Calculated properties

We ran DFT (r2SCAN) on β-NiMn(210) and found that its surface energy is 2.2 J/m².

We ran DFT (PBEsol) on CuRh2Pr2(131) (Cmce, #64) and found that its surface energy is 1.3 J/m².

When TaRb2F7(111) (Pmmn, #59) is calculated with DFT (r2SCAN), the surface energy is 0.2 J/m².

When Al2Mg5Te8(112) (I-4m2, #119) is calculated with DFT (r2SCAN), the surface energy is 0.3 J/m².